DFT results

At the r²SCAN+U level, Fe4O5 (iron oxide) (space group Cmcm) shows an elastic modulus c44 of 66.3 GPa, an elastic modulus c55 of 27.5 GPa and an elastic modulus c66 of 79.9 GPa.
According to r²SCAN+U+rVV10, NiRe2O8 (nickel perrhenate) (space group C2/m) has an elastic modulus c11 of 71.8 GPa, an elastic modulus c12 of 25.0 GPa, an elastic modulus c13 of 2.5 GPa, an elastic modulus c22 of 120 GPa, an elastic modulus c23 of 23.4 GPa and an elastic modulus c33 of 13.3 GPa.
At the DFT-r2SCAN level, Sc4ZrP5 (scandium zirconium phosphide) (space group Immm) shows an elastic modulus c11 of 207 GPa, an elastic modulus c12 of 40.4 GPa, an elastic modulus c13 of 83.7 GPa, an elastic modulus c22 of 256 GPa, an elastic modulus c23 of 40.3 GPa and an elastic modulus c33 of 206 GPa.
According to DFT-r2SCAN, MgInAlS4 (magnesium indium aluminum sulfide) (space group I-4) has an elastic modulus c11 of 54.4 GPa, an elastic modulus c12 of 26.3 GPa, an elastic modulus c13 of 34.2 GPa, an elastic modulus c33 of 52.0 GPa, an elastic modulus c44 of 30.7 GPa and an elastic modulus c66 of 25.1 GPa.
According to DFT-r2SCAN, SrGeS2 (space group Pm) has an elastic modulus c44 of 34.1 GPa, an elastic modulus c55 of 21.6 GPa, an elastic modulus c66 of 43.9 GPa, an elastic modulus c15 of -7.4 GPa, an elastic modulus c25 of -0.4 GPa and an elastic modulus c35 of -6.7 GPa.
According to DFT-r2SCAN, the Sr-Ag-In compound Sr3AgIn3 (space group C2/m) has an elastic modulus c11 of 56.4 GPa, an elastic modulus c12 of 24.4 GPa, an elastic modulus c13 of 21.4 GPa, an elastic modulus c22 of 37.4 GPa, an elastic modulus c23 of 25.2 GPa and an elastic modulus c33 of 65.3 GPa.
According to DFT-r2SCAN, the Rh-Pt compound Rh3Pt7 (space group C2/m) has an elastic modulus c44 of 123 GPa, an elastic modulus c55 of 73.2 GPa, an elastic modulus c66 of 119 GPa, an elastic modulus c15 of 13.0 GPa, an elastic modulus c25 of -2.5 GPa and an elastic modulus c35 of -22.7 GPa.
At the DFT-r2SCAN level, Sr4RhTaO8 (space group Cmmm) shows an elastic modulus c11 of 239 GPa, an elastic modulus c12 of 71.8 GPa, an elastic modulus c13 of 126 GPa, an elastic modulus c22 of 262 GPa, an elastic modulus c23 of 71.4 GPa and an elastic modulus c33 of 238 GPa.
According to DFT-r2SCAN, Zr3Ir2PdZnGa2 (space group Amm2) has an elastic modulus c44 of 69.9 GPa, an elastic modulus c55 of 88.5 GPa and an elastic modulus c66 of 85.1 GPa.
According to r²SCAN+rVV10, C10H16Cl4N6Pd (space group P-1) has an elastic modulus c11 of 24.5 GPa, an elastic modulus c12 of 12.3 GPa, an elastic modulus c13 of 16.5 GPa, an elastic modulus c22 of 33.3 GPa, an elastic modulus c23 of 13.7 GPa and an elastic modulus c33 of 23.1 GPa.
At the DFT-r2SCAN level, CuMnCr4S8 (copper manganese chromium sulfide) (space group F-43m) shows an elastic modulus c11 of 134 GPa, an elastic modulus c12 of 72.1 GPa and an elastic modulus c44 of 37.2 GPa.
According to DFT-r2SCAN, Ba2O(SO4) (space group C2/m) has an elastic modulus c11 of 68.9 GPa, an elastic modulus c12 of 30.3 GPa, an elastic modulus c13 of 16.6 GPa, an elastic modulus c22 of 74.9 GPa, an elastic modulus c23 of 17.9 GPa and an elastic modulus c33 of 55.8 GPa.